Compound	Case	Functional	Remark	Standard-state reduction potential referenced to SHE [V]
aqueous half-reaction [WO2(OH)(H2O)3]⁺ + e⁻ ⇌ [WO(OH)3(H2O)2]	-	ωB97M-V/SMD//B3LYP-D4 with 12 explicit outer waters	the method's mean absolute error on like measurements is 0.19 V	-0.44
aqueous half-reaction [CrO2F4]²⁻ + 3 H⁺ + 3 e⁻ ⇌ [CrF4(OH)(H2O)]²⁻	-	ωB97M-V/SMD//B3LYP-D4 with 12 explicit outer waters	the method's mean absolute error on like measurements is 0.19 V	2.02
aqueous half-reaction [Co(OH)3(H2O)3] + H⁺ + e⁻ ⇌ [Co(OH)2(H2O)4]	-	r²SCAN-D4/SMD//B3LYP-D4 with no outer waters	the same calculation in ωB97M-V/SMD missed its lab check; the method's mean absolute error on like measurements is 0.26 V	0.74
aqueous half-reaction [CeO(H2O)6]²⁺ + e⁻ ⇌ [Ce(OH)2(H2O)5]⁺	-	r²SCAN-D4/SMD//B3LYP-D4 with 12 explicit outer waters	the method's mean absolute error on like measurements is 0.30 V; Ce's f orbital was held fixed, which can move it by several kJ/mol	0.50
aqueous half-reaction [Mn(HO2)(H2O)5]²⁺ + e⁻ ⇌ [Mn(HO2)(H2O)5]⁺	ligand, in any protonation state: peroxide	ωB97M-V/SMD//B3LYP-D4 with 12 explicit outer waters	the method's mean absolute error on like measurements is 0.19 V; spin-contaminated	0.99
the aqueous half-reaction [Ir(NH3)2(H2O)4]⁴⁺ + e⁻ ⇌ [Ir(NH3)2(H2O)4]³⁺	-	ωB97M-V/SMD//B3LYP-D4 with 12 explicit outer waters	the method's mean absolute error on like measurements is 0.19 V; a ligand is largely a radical, so the oxidation state is only formal	3.64
[Ni(OH)2(H2O)4]⁺(aq)/[Ni(OH)2(H2O)4](aq) half-cell	-	PBE0-D3(BJ)/SMD//B3LYP-D4 with no outer waters and a literature proton hydration energy	the same calculation in ωB97M-V/SMD missed its lab check; the method's mean absolute error on like measurements is 0.38 V	1.36
aqueous half-reaction [V(H2O)6]³⁺ + e⁻ ⇌ [V(H2O)6]²⁺	-	r²SCAN-D4/SMD//B3LYP-D4 with 12 explicit outer waters	the method's mean absolute error on like measurements is 0.30 V	-0.42